Calculated properties

Q: What does r²SCAN-D4/SMD//B3LYP-D4 give for the aqueous NbO(OH)₂-ONbO(OH)₂ + HF reaction (Nb–O cleavage, Nb₂O₅ cluster model) (3 further explicit waters, etchant at 1 mol/L, a path on which the metal first binds the new group) (remark: this method missed its lab check; the change with temperature is unreliable; the metal has fewer neighbors than in many solids, so may react far more easily than its film; the metal may hold too few waters; ωB97M-V's barriers on metals are below measured ones; forms with a further bridge, which can be much lower, were left out)?
A: The log10 of the reaction rate per bond in 1/s from the Eyring equation at 80 °C with 1 M etchant is 8.1.

Task: estimate the r²SCAN-D4/SMD//B3LYP-D4 result for the aqueous reaction of the HF₂⁻ ion with Sn(OH)₃-NHSn(OH)₃ (a model cluster for the oxidised surface of tin nitride) that breaks the Sn–N bond (3 further explicit waters, etchant at 1 mol/L, a path on which the metal first binds the new group) (remark: this method missed its lab check; the change with temperature is unreliable; the metal has fewer neighbors than in many solids, so may react far more easily than its film; the metal may hold too few waters; ωB97M-V's barriers on metals are below measured ones; forms with a further bridge, which can be much lower, were left out).
Answer: log10 of the reaction rate per bond in 1/s from the Eyring equation at 80 °C with 1 M etchant 1.8

Q: What does PBE0-D3(BJ)/SMD//B3LYP-D4 give for the wet-etch step in which HF₂⁻(aq) cleaves the Si-Si bond of SiH₃-SiH₃ (cluster model of Si) (6 further explicit waters, etchant at 1 mol/L, direct path with no adduct) (remark: this method missed its lab check; the change with temperature is unreliable)?
A: The log10 of the reaction rate per bond in 1/s from the Eyring equation at 80 °C with 1 M etchant is -3.7.

Task: estimate the LC-ωPBE-D3(BJ)/SMD//B3LYP-D4 result for Si-N cleavage at SiF₂-NH in the silicon nitride ring model SiF₂NH(SiH₂NH)₂ by HF + H₃O⁺ (aq) (3 further explicit waters, etchant at 1 mol/L, its parts already together, associative path) (remark: this method missed its lab check; the change with temperature is unreliable; ωB97M-V's Si-N barriers are far below those from measured etch rates).
Answer: decadic logarithm of the Eyring–Polanyi rate per bond in s⁻¹ at 80 °C with the pre-formed etchant complex at 1 mol dm⁻³ 7.6

Task: estimate the DLPNO-CCSD(T)/CBS//B3LYP-D4 plus ωB97M-V/SMD solvation result for the aqueous MoO₂(OH)-OMoO₂OH + HF reaction (Mo–O cleavage, MoO₃ cluster model) (3 further explicit waters, etchant at 1 mol/L, a path on which the metal first binds the new group) (remark: this method missed its lab check; the change with temperature is unreliable; the metal has fewer neighbors than in many solids, so may react far more easily than its film; the metal may hold too few waters; ωB97M-V's barriers on metals are below measured ones; forms with a further bridge, which can be much lower, were left out).
Answer: log10 of the reaction rate per bond in 1/s from the Eyring equation at 80 °C with 1 M etchant 6.0

Q: What does r²SCAN-D4/SMD//B3LYP-D4 give for the aqueous cleavage of the Si-O bond of Si(GeH3)3-OH (a cluster model of SiGe) by OH⁻ (3 further explicit waters, etchant at 1 mol/L, associative path) (remark: this method missed its lab check; the change with temperature is unreliable)?
A: The log10 of the reaction rate per bond in 1/s from the Eyring equation at 80 °C with 1 M etchant is 4.1.

Q: What does r²SCAN-D4/SMD//B3LYP-D4 give for the aqueous cleavage of the Si-O bond of SiH2(GeH3)-OH (a cluster model of SiGe) by F⁻ (3 further explicit waters, etchant at 1 mol/L, associative path) (remark: this method missed its lab check; the change with temperature is unreliable; rough, as its top isn't a saddle)?
A: The log10 of the reaction rate per bond in 1/s from the Eyring equation at 80 °C with 1 M etchant is -0.2.

Task: estimate the r²SCAN-D4/SMD//B3LYP-D4 result for the aqueous-phase Si–O bond cleavage of Si(NH₂)₂(OH)–OSiH₃ (silicon oxynitride cluster) by OH⁻ in the presence of N(CH₃)₄⁺ (3 further explicit waters, etchant at 1 mol/L, its parts already together, associative path) (remark: this method missed its lab check; the change with temperature is unreliable).
Answer: decadic logarithm of the Eyring–Polanyi rate per bond in s⁻¹ at 80 °C with the pre-formed etchant complex at 1 mol dm⁻³ 4.8

Task: estimate the ωB97M-V/C-PCM//B3LYP-D4 result for the aqueous oxidation of the Ge-Ge bond of Ge(OGeH3)2(GeH3)-GeH3 (a cluster model of germanium under its native oxide) by HO2⁻ (3 further explicit waters, etchant at 1 mol/L, multistep oxidation) (remark: this method missed its lab check; the change with temperature is unreliable; ωB97M-V's barriers for Ge and SiGe are far above those from measured etch rates).
Answer: log10 of the reaction rate per bond in 1/s from the Eyring equation at 80 °C with 1 M etchant 2.6

Task: estimate the LC-ωPBE-D3(BJ)/SMD//B3LYP-D4 result for Ge(SiH₃)(OH)₂–SiH₃ + H2O (aqueous Ge–Si cleavage, SiGe cluster model) (2 further explicit waters, in pure water, direct path with no adduct) (remark: this method missed its lab check; the change with temperature is unreliable; ωB97M-V's barriers for Ge and SiGe are far above those from measured etch rates).
Answer: lg(k/s⁻¹) per bond from Eyring theory in pure H2O at 80 °C -14.6 and lg(k/s⁻¹) per bond from Eyring theory in pure H2O at 160 °C -11.0

Task: estimate the r²SCAN-D4/SMD//B3LYP-D4 result for the aqueous cleavage of the Ge-O bond of Ge(GeH3)(OH)2-OGeH3 (a cluster model of germanium's native oxide) by HF2⁻ (3 further explicit waters, etchant at 1 mol/L, associative path) (remark: this method missed its lab check; the change with temperature is unreliable).
Answer: log10 of the reaction rate per bond in 1/s from the Eyring equation at 80 °C with 1 M etchant 6.2

Q: What does ωB97M-V/C-PCM//B3LYP-D4 give for AlCl₂(H₂O)–NH₂ + H2O (aqueous Al–N cleavage, AlN cluster model) (3 further explicit waters, in pure water, hydrolysis) (remark: this method missed its lab check; the change with temperature is unreliable; the metal has fewer neighbors than in many solids, so may react far more easily than its film; the metal may hold too few waters; ωB97M-V's barriers on metals are below measured ones)?
A: The lg(k/s⁻¹) per bond from Eyring theory in pure H2O at 80 °C is 6.4 and the lg(k/s⁻¹) per bond from Eyring theory in pure H2O at 160 °C is 7.5.

Task: estimate the DLPNO-CCSD(T)/CBS//B3LYP-D4 plus ωB97M-V/SMD solvation result for the Si-H bond of Si(SiH₃)₂(OH)-H, a model cluster for silicon, oxidized by aqueous H₂O₂ in the presence of F⁻ (3 further explicit waters, etchant at 1 mol/L, its parts already together, multistep oxidation) (remark: this method missed its lab check; the change with temperature is unreliable).
Answer: decadic logarithm of the Eyring–Polanyi rate per bond in s⁻¹ at 80 °C with the pre-formed etchant complex at 1 mol dm⁻³ -1.5

Task: estimate the PBE0-D3(BJ)/SMD//B3LYP-D4 result for Si–Si oxidation by HO₂⁻(aq) in silicon modeled as the SiF₃-SiH₂SiH₃ cluster (3 further explicit waters, etchant at 1 mol/L, multistep oxidation) (remark: this method missed its lab check; the change with temperature is unreliable; another path, with a much lower barrier, may be taken instead).
Answer: log10 of the reaction rate per bond in 1/s from the Eyring equation at 80 °C with 1 M etchant 3.5

Task: estimate the LC-ωPBE-D3(BJ)/SMD//B3LYP-D4 result for the aqueous cleavage of the Si-Cl bond of Si(SiH3)3-Cl (a cluster model of silicon after a halogen's etch) by OH⁻ (6 further explicit waters, etchant at 1 mol/L, direct path with no adduct) (remark: this method missed its lab check; the change with temperature is unreliable; rough, as its top isn't a saddle).
Answer: log10 of the reaction rate per bond in 1/s from the Eyring equation at 80 °C with 1 M etchant 7.3

Task: estimate the ωB97M-V/C-PCM//B3LYP-D4 result for the breaking of the Si-N bond by OH⁻(aq) in SiN_x modeled as the cluster SiF₃-NHSi(NH₂)₃ (3 further explicit waters, etchant at 1 mol/L, associative path) (remark: this method missed its lab check; the change with temperature is unreliable; ωB97M-V's Si-N barriers are far below those from measured etch rates).
Answer: log10 of the reaction rate per bond in 1/s from the Eyring equation at 80 °C with 1 M etchant 3.6